Calculated properties

| formula | case | functional | remark | result |
|---|---|---|---|---|
| bare Ru(0001) | surface Ru atom (bonded to H and 9 Ru, and to C of the adsorbate; 0.1 Å above the adsorbate-free surface's top heavy atom) beside the adsorbed product of the step OMe* → H2C=O* + H* (earlier: OMe is adsorbed alone), coverage 0.99 per nm² | RPBE ΔSCF on r²SCAN+rVV10 geometries | the product may have lower forms | binding energy of the Ru 3d5/2 photoemission line (zero at the Fermi level, calibrated using one measured line) 279.69 eV; XPS chemical shift of Ru 3d5/2 from the substrate component -0.31 eV |
| bare RuAl(110) | surface Ru atom (bonded to 6 Al and 4 Ru, and to O of the adsorbate; level with the adsorbate-free surface's top heavy atom; one of 2 alike) beside intact adsorbed OH, coverage 1.00 per nm² | PBEsol ΔSCF on r²SCAN+rVV10 geometries | its lab check passed, but had no case like this; its calibration, in a metal, may not carry over | binding energy of the Ru 3d5/2 photoemission line (zero at the Fermi level, calibrated using one measured line) 278.68 eV |